Computed values

At the spin-polarized r2SCAN+rVV10 on geometries relaxed without spin level, the short-circuited Mo(110)/Pca2_1-Hf₀.₅Zr₀.₅O₂(001)/Mo(110) heterostructure (film of 8 cation layers, cation-ordered alloy, lattice-matched bcc Mo, sharp interfaces and one domain, cubic fluorite as the P = 0 reference, first metal plane of the top electrode made of Ti) (remark: not checked against measurements) shows a Eup − E_down per unit area of 0.64 J/m2.